Simulation summary

When the gas-phase dissociative electron attachment e⁻ + GaMe(nPr) → GaMe + nPr⁻ is calculated with r2SCAN-D4//ωB97X-D3(BJ) (remark: not checked against measurements), the reaction threshold energy from thermochemistry at 0 K is 1.44 eV.
We ran CCSD(T)//ωB97X-D3(BJ) on the electron-attachment-induced fragmentation of vapor-phase GeBr3I into GeBr2I⁻ and neutral Br (remark: not checked against measurements) and found that its reaction threshold energy from thermochemistry at 0 K is -0.81 eV.
When the gas-phase EI fragmentation pathway MnCl(CO)2 + e⁻ → Mn(CO)2 + Cl⁺ + 2e⁻ is calculated with B2GP-PLYP-D3(BJ)//ωB97X-D3(BJ) (remark: not checked against measurements; spin-contaminated), the reaction threshold energy from thermochemistry at 0 K is 16.75 eV.
We ran B2GP-PLYP-D3(BJ)//ωB97X-D3(BJ) on the gas-phase dissociative electron attachment e⁻ + TiCl3(NSi2H6) → TiCl3⁻ + NSi2H6 (remark: not checked against measurements) and found that its reaction threshold energy from thermochemistry at 0 K is 2.12 eV.
We ran r2SCAN-D4//ωB97X-D3(BJ) on the electron-attachment-induced fragmentation of vapor-phase MoClBr2 into MoBr2⁻ and neutral Cl (remark: not checked against measurements) and found that its reaction threshold energy from thermochemistry at 0 K is 1.48 eV.
When the electron-attachment-induced fragmentation of vapor-phase TiCl(OH) into Ti(OH)⁻ and neutral Cl is calculated with r2SCAN-D4//ωB97X-D3(BJ) (remark: not checked against measurements), the reaction threshold energy from thermochemistry at 0 K is 4.60 eV.
When the gas-phase ion-pair formation e⁻ + Mo(MeCp)(CO)(NO) → Mo(MeCp)(CO)⁺ + NO⁻ + e⁻ is calculated with B2GP-PLYP-D3(BJ)//ωB97X-D3(BJ) (remark: not checked against measurements), the reaction threshold energy from thermochemistry at 0 K is 10.20 eV.
When the polar dissociation of an isolated GeFI2 molecule to GeFI⁺ and I⁻ by electron impact is calculated with PBE0-D3(BJ)//ωB97X-D3(BJ) (remark: not checked against measurements), the reaction threshold energy from thermochemistry at 0 K is 7.42 eV.
When the gas-phase dissociative electron attachment e⁻ + AlH2(NEtMe) → AlH(NEtMe) + H⁻ is calculated with PBE0-D3(BJ)//ωB97X-D3(BJ) (remark: not checked against measurements), the reaction threshold energy from thermochemistry at 0 K is 2.84 eV.
We ran PBE0-D3(BJ)//ωB97X-D3(BJ) on the gas-phase dissociative electron attachment e⁻ + GeMe3(NH2) → GeMe2(NH2) + CH3⁻ (remark: not checked against measurements) and found that its reaction threshold energy from thermochemistry at 0 K is 3.29 eV.
We ran r2SCAN-D4//ωB97X-D3(BJ) on the gas-phase reaction e + Ru(C4H6)(CO)2 → CO⁺ + Ru(C4H6)(CO) + 2e (ligand: butadiene) (remark: not checked against measurements) and found that its reaction threshold energy from thermochemistry at 0 K is 16.00 eV.
When the gas-phase electron-impact dissociative ionization e + BiBr3 → BiBr2⁺ + Br + 2e is calculated with PBE0-D3(BJ)//ωB97X-D3(BJ) (remark: not checked against measurements), the reaction threshold energy from thermochemistry at 0 K is 10.66 eV.
When the gas-phase EI fragmentation pathway LuBr3 + e⁻ → LuBr2 + Br⁺ + 2e⁻ is calculated with PBE0-D3(BJ)//ωB97X-D3(BJ) (remark: not checked against measurements), the reaction threshold energy from thermochemistry at 0 K is 16.24 eV.
We ran PBE0-D3(BJ)//ωB97X-D3(BJ) on the gas-phase electron-impact dissociative ionization e + MoO2Cl2(AsH3) → MoO2Cl(AsH3)⁺ + Cl + 2e (remark: not checked against measurements) and found that its reaction threshold energy from thermochemistry at 0 K is 10.93 eV.
We ran ωB97M-V//ωB97X-D3(BJ) on the gas-phase dissociative ionization e⁻ + SiHMe2Cl → SiMe2Cl⁺ + H + 2 e⁻ (remark: not checked against measurements) and found that its reaction threshold energy from thermochemistry at 0 K is 10.58 eV.
We ran CCSD(T)//ωB97X-D3(BJ) on the gas-phase dissociative ionization e⁻ + MoF5Cl → MoF5⁺ + Cl + 2 e⁻ (remark: not checked against measurements; some of this molecule's thresholds have a large triples correction) and found that its reaction threshold energy from thermochemistry at 0 K is 12.13 eV.